| compound | case | functional | remark | quadrupole coupling eQVzz/h of ⁴⁷Ti [MHz] | field-gradient asymmetry η |
|---|---|---|---|---|---|
| anatase (TiO2) | N_O–N_O complex, charge +1, spin 1/2, about Cs symmetry, nucleus: Ti with 5 O at 1.93 to 2.01 Å and 1 N at 2.05 Å, 2.05 Å from the atom with the most spin | HSE06 hybrid DFT | not checked against measurements; this charge is never the stable one | 15.2 | 0.80 |